Within DFT-HSE06, CrB-type NbB in Cmcm (remark: not checked against measurements) is found to have a product of bulk resistivity and electron mean free path for current along a, with constant mean free path of 19.6 ×10⁻¹⁶ Ω m², a (ρ₀λ)_b, constant mean free path of 13.2 ×10⁻¹⁶ Ω m², a ρλ along the c axis at constant λ of 12.7 ×10⁻¹⁶ Ω m² and a ρλ averaged over directions at constant λ of 14.6 ×10⁻¹⁶ Ω m².

Within DFT-HSE06, 9R Li (remark: not checked against measurements) is found to have a product of bulk resistivity and electron mean free path for current along a, with constant mean free path of 9.93 ×10⁻¹⁶ Ω m², a ρλ along the c axis at constant λ of 9.62 ×10⁻¹⁶ Ω m² and a ρλ averaged over directions at constant λ of 9.83 ×10⁻¹⁶ Ω m².

Within DFT-r2SCAN, Hf4CuSi4 in C2/m (r2SCAN structure, axes b < c < a) is found to have a resistivity × mean free path (constant MFP, based on direction-averaged conductivity) of 21.3 ×10⁻¹⁶ Ω m².

Within DFT-HSE06, CsCl-type LaAg in Pm-3m (r2SCAN structure) (remark: the lattice has imaginary phonons at 295 K in one or more functionals) is found to have a ρ₀λ product (constant mean free path approximation) of 12.6 ×10⁻¹⁶ Ω m².

Within DFT-PBEsol, NaCl-type SnAs (remark: not checked against measurements; the phonons aren't converged) is found to have a ρ₀λ product (constant mean free path approximation) of 9.33 ×10⁻¹⁶ Ω m².

Within DFT-PBEsol, Br1 Zr1 in R-3m (r2SCAN structure) (remark: without dispersion, so weakly bound layers or chains may lie too far apart; its Fermi surface is small, so slight doping could change this greatly; it has a gap, or nearly one, in some functional, so may be no metal) is found to have a product of bulk resistivity and electron mean free path for current along a, with constant mean free path of 137 ×10⁻¹⁶ Ω m², a ρλ along the c axis at constant λ of 11100 ×10⁻¹⁶ Ω m² and a resistivity × mean free path (constant MFP, based on direction-averaged conductivity) of 205 ×10⁻¹⁶ Ω m².

Within RPBE, Ga3 Lu1 in Pm-3m (remark: not checked against measurements) is found to have a ρ₀λ product (constant mean free path approximation) of 9.47 ×10⁻¹⁶ Ω m².

Lu2NiSn6 in Cmmm (r2SCAN structure, axes a < c < b) was studied in r2SCAN + spin-orbit coupling, where its product of bulk resistivity and electron mean free path for current along a, with constant mean free path equals 13.5 ×10⁻¹⁶ Ω m², its (ρ₀λ)_b, constant mean free path equals 42.6 ×10⁻¹⁶ Ω m², its ρλ along the c axis at constant λ equals 16.9 ×10⁻¹⁶ Ω m² and its resistivity × mean free path (constant MFP, based on direction-averaged conductivity) equals 19.2 ×10⁻¹⁶ Ω m².

Within DFT-PBEsol, Ir5Sn7 in I4mm (r2SCAN structure) is found to have a product of bulk resistivity and electron mean free path for current along a, with constant mean free path of 25.1 ×10⁻¹⁶ Ω m², a ρλ along the c axis at constant λ of 29.4 ×10⁻¹⁶ Ω m² and a resistivity × mean free path (constant MFP, based on direction-averaged conductivity) of 26.4 ×10⁻¹⁶ Ω m².

Within DFT-HSE06, La2 Rh7 in R-3m (r2SCAN structure) is found to have a product of bulk resistivity and electron mean free path for current along a, with constant mean free path of 10.8 ×10⁻¹⁶ Ω m², a ρλ along the c axis at constant λ of 21.8 ×10⁻¹⁶ Ω m² and a resistivity × mean free path (constant MFP, based on direction-averaged conductivity) of 13.0 ×10⁻¹⁶ Ω m².

Within TASK, δ-Pd2Al3 (remark: not checked against measurements) is found to have a product of bulk resistivity and electron mean free path for current along a, with constant mean free path of 13.2 ×10⁻¹⁶ Ω m², a ρλ along the c axis at constant λ of 20.8 ×10⁻¹⁶ Ω m² and a ρλ averaged over directions at constant λ of 15.0 ×10⁻¹⁶ Ω m².

Cu4 Ge2 Hf3 in P-62m (r2SCAN structure) was studied in r2SCAN + spin-orbit coupling, where its product of bulk resistivity and electron mean free path for current along a, with constant mean free path equals 29.3 ×10⁻¹⁶ Ω m², its ρλ along the c axis at constant λ equals 31.2 ×10⁻¹⁶ Ω m² and its resistivity × mean free path (constant MFP, based on direction-averaged conductivity) equals 29.9 ×10⁻¹⁶ Ω m².